DFT results

1. CuCoLa2N (P4/mmm): DFT (r2SCAN) density of electronic states at εF 0.60 per eV per atom
2. LaFe2C2 (Fddd): DFT (r2SCAN) density of electronic states at εF 0.41 per eV per atom
3. ZnPd2IrSc4 (R-3m): DFT (r2SCAN) density of electronic states at εF 0.54 per eV per atom
4. ZnPt9La2 (Cmmm): DFT (r2SCAN) density of electronic states at εF 0.43 per eV per atom
5. NiZrSc3 (C2/m): DFT (r2SCAN) density of electronic states at εF 1.08 per eV per atom
6. PtZr3C (Imma): DFT (r2SCAN) density of electronic states at εF 0.35 per eV per atom
7. InNi4La2P3 (P-4m2): DFT (r2SCAN) density of electronic states at εF 0.47 per eV per atom
8. BaSr3Zn4 (P4/mmm): DFT (r2SCAN) density of electronic states at εF 0.64 per eV per atom
9. Al3Au6Sr (P1): DFT (r2SCAN) density of electronic states at εF 0.30 per eV per atom
10. GaInZrMg (Pmmm): DFT (r2SCAN) density of electronic states at εF 0.30 per eV per atom
11. Cr2P3O12 (R-3): r2SCAN+U density of electronic states at εF 0.26 per eV per atom
12. ZnPt4Pd (P-1): DFT (r2SCAN) density of electronic states at εF 1.02 per eV per atom